DFT results

orthorhombic TiLaO2N (I2_12_12_1) | r2SCAN | average partial charge on lanthanum by Bader partitioning 2.08 e | average partial charge on titanium by Bader partitioning 2.20 e | average partial charge on oxygen by Bader partitioning -1.35 e | average partial charge on nitrogen by Bader partitioning -1.59 e